Computed values

Within DFT (r2SCAN), Li₂CsBS₃ (Pnma) is found to have an avg. on-site spring constant k of Cs of 20 N/m, an avg. on-site spring constant k of Li of 50 N/m, an avg. on-site spring constant k of B of 295 N/m and an avg. on-site spring constant k of S of 154 N/m. Within r²SCAN+rVV10, YRbTe₂ (P6₃/mmc) (at 600 K) is found to have a phonon frequency below which 50% of the heat is carried of 47 cm^-1 and a phonon frequency below which 90% of the heat is carried of 95 cm^-1.